- selenium disulphide (space group C2): revPBE+D3(BJ) (remark: doubtful) reciprocal of the direction-averaged inverse hole effective mass 0.584 m_0
- Ge2ZrSnO6 (space group R3m), -1% biaxial strain in the (10-10) plane: LDA (remark: doubtful) reciprocal of the direction-averaged inverse hole effective mass 1.852 m_0
- lithium bismuthate (space group R-3c), keeping the LiNbO3 lattice: r2SCAN (remark: doubtful: two programs disagree under PBEsol) reciprocal of the direction-averaged inverse hole effective mass 2.137 m_0
- Mg4ZnS2Te3 (space group R3m): PBE reciprocal of the direction-averaged inverse hole effective mass 0.371 m_0
- alpha-trisilicon tetranitride, uniaxial strain ε = +2.4% along [11-20]: PBE (remark: doubtful) reciprocal of the direction-averaged inverse hole effective mass 1.382 m_0
- InAlN2 (indium aluminum nitride) (space group Pna21), uniaxial strain ε = +1% along [010]: PBE reciprocal of the direction-averaged inverse hole effective mass 0.484 m_0, E(ε) − E(0) 0.824 meV per atom, uniaxial stress (+ tensile, − compressive) 2.099 GPa
- Ba2SrZr3O9 (barium strontium zirconium oxide) (space group P4/mmm): PBEsol+U (remark: doubtful) reciprocal of the direction-averaged inverse hole effective mass 1.664 m_0
- BeZnSeTe (space group P3m1), -1.5% (0001) biaxial strain: PBEsol reciprocal of the direction-averaged inverse hole effective mass 0.287 m_0, E(ε) − E(0) 4.393 meV per atom, average of the two in-plane principal stresses (tension taken as positive) -1.957 GPa
- ZnCdTa2O7 (zinc cadmium tantalum oxide) (space group Imma): r2SCAN reciprocal of the direction-averaged inverse hole effective mass 1.545 m_0
- SnWO5 (tin tungsten oxide) (space group Pmn21), uniaxial strain ε = +2.4% along [001]: PBE reciprocal of the direction-averaged inverse hole effective mass 2.287 m_0, E(ε) − E(0) 3.111 meV per atom, uniaxial stress (+ tensile, − compressive) 2.944 GPa
- rutile (titanium(IV) oxide), -1.5% (001) biaxial strain: PBE reciprocal of the direction-averaged inverse hole effective mass 2.260 m_0, E(ε) − E(0) 5.323 meV per atom, average of the two in-plane principal stresses (tension taken as positive) -5.342 GPa; vs observed: unstrained TiO2 (anatase, I41/amd): hole mass 0.8 m_e
- Ga5P2As3 (space group I-4m2), uniaxial strain ε = -1% along [100]: PBE reciprocal of the direction-averaged inverse hole effective mass 0.110 m_0, E(ε) − E(0) 0.907 meV per atom, uniaxial stress (+ tensile, − compressive) -1.177 GPa
- InGa2P3 (indium gallium phosphide) (space group P3m1), +0.5% (0001) biaxial strain: GLLB-SC reciprocal of the direction-averaged inverse hole effective mass 0.246 m_0
- W3MoSe6Te2 (space group Pm), -2.4% biaxial strain in the (001) plane: PBE+D3(BJ) reciprocal of the direction-averaged inverse hole effective mass 0.617 m_0, E(ε) − E(0) 16.68 meV per atom, average of the two in-plane principal stresses (tension taken as positive) -5.442 GPa
- yttrium orthoniobate (space group I-4m2): r2SCAN reciprocal of the direction-averaged inverse hole effective mass 2.857 m_0
- W3MoS4Se4 (space group Pm): PBE+D3(BJ) reciprocal of the direction-averaged inverse hole effective mass 0.787 m_0
- PbHgS2 (space group P3m1): PBEsol reciprocal of the direction-averaged inverse hole effective mass 0.636 m_0
- SnC2O6 (space group C222): PBEsol reciprocal of the direction-averaged inverse hole effective mass 2.292 m_0
- LaCuSTe (space group P21/c), +1.5% biaxial strain in the (010) plane, other dimensions held: r2SCAN reciprocal of the direction-averaged inverse hole effective mass 0.417 m_0, E(ε) − E(0) 4.163 meV per atom, average of the two in-plane principal stresses (tension taken as positive) 1.931 GPa
- Al3P2As (space group P3m1): r2SCAN reciprocal of the direction-averaged inverse hole effective mass 0.335 m_0, Hill-averaged shear modulus GH 49.33 GPa, isotropic Young's modulus in the Voigt–Reuss–Hill (VRH) scheme 124.1 GPa, C11 160.6 GPa, C12 52.87 GPa
- Cd2SSe (space group Cm): LDA reciprocal of the direction-averaged inverse hole effective mass 0.206 m_0
- W3MoO12 (tungsten molybdenum oxide) (space group I4mm), biaxially strained by +2.4% in the (001) plane, cell otherwise fixed: PBEsol (remark: doubtful: the gap is so narrow that the bands may be inverted) reciprocal of the direction-averaged inverse hole effective mass 1.735 m_0
- Hf3ZrS8 (space group P-3m1): rev-vdW-DF2 reciprocal of the direction-averaged inverse hole effective mass 0.745 m_0
- In6Se5S, 2D form, uniaxially strained by +2% along a shortest lattice vector: PBEsol (remark: doubtful) reciprocal of the direction-averaged inverse hole effective mass 3.673 m_0